First-principles data

La6NSe3S2 [C2/m], (010) surface, 6.1 Å film by r2SCAN → density of states within about 0.2 eV of the Fermi level 0.513 states/eV per atom
AlZnBaSi2 [I-4m2, No. 119], (1 0 0) surface, 4.4 Å film by HSEsol → density of states within about 0.2 eV of the Fermi level 0.710 states/eV per atom
Heusler InCu2Nd by PBEsol → density of states within about 0.2 eV of the Fermi level 2.335 states/eV per atom, mean Fermi velocity 1.147 10⁵ m/s, spin polarisation near the Fermi level 75.47 %, largest spin moment on one atom 3.119 μB
IrTi2Si2 [P4/mbm, No. 127], (1 0 0) surface, 6.1 Å film by N12 → density of states within about 0.2 eV of the Fermi level 0.719 states/eV per atom
Al2Au3 [Pnma, No. 62], (1 0 0) surface, 17.9 Å film by r2SCAN → density of states within about 0.2 eV of the Fermi level 0.307 states/eV per atom
InCu2Mg [Fm-3m, No. 225] by HSE06 → density of states within about 0.2 eV of the Fermi level 0.175 states/eV per atom, mean Fermi velocity 15.10 10⁵ m/s
Ta2Hf2C3 [R3m, No. 160], (11-20) surface, 6.4 Å film by HSE06 → density of states within about 0.2 eV of the Fermi level 0.395 states/eV per atom
Zr2S3 [R-3, No. 148], (11-20) surface, 6.1 Å film by r2SCAN → density of states within about 0.2 eV of the Fermi level 0.351 states/eV per atom
NpAsS [P4/nmm, No. 129] by r2SCAN → density of states within about 0.2 eV of the Fermi level 0.530 states/eV per atom, spin polarisation near the Fermi level 70.92 %, largest spin moment on one atom 3.779 μB
AuCrTe2 [R-3m] by LDA → density of states within about 0.2 eV of the Fermi level 0.182 states/eV per atom, mean Fermi velocity 3.414 10⁵ m/s, spin polarisation near the Fermi level 76.89 %, largest spin moment on one atom 3.054 μB
Al4Ni2RhIr [P4/mmm, No. 123], (1 1 0) surface, 4.1 Å film by r2SCAN (remark: doubtful) → density of states within about 0.2 eV of the Fermi level 0.480 states/eV per atom
Zn6Ag5Au [C2/m, No. 12], (1 0 0) surface, 6.8 Å film by HSE06 (remark: doubtful: the k-mesh, or the interpolation on it, may be too coarse) → density of states within about 0.2 eV of the Fermi level 0.343 states/eV per atom